## Ba₂ScTaO₆ (Amm2), +1% uniaxial strain along [010]
PBE results
maximum first-shell bond length around oxygen: 2.232 angstrom
mean transverse strain ε_trans: -0.187 %

## rutile HfO₂, at 9 GPa
r²SCAN results
ΔH relative to the CaF₂-type structure: 48.99 meV/atom

## tetragonal WSi2 (I4/mmm), -2% uniaxial strain along [001]
PBE results
density of states within about 0.2 eV of the Fermi energy: 0.079 states/eV per atom

## AlB₂As₃ (P6̄m2)
PBE+D3 results
density of states within about 0.4 eV of the Fermi energy: 0.262 states/eV per atom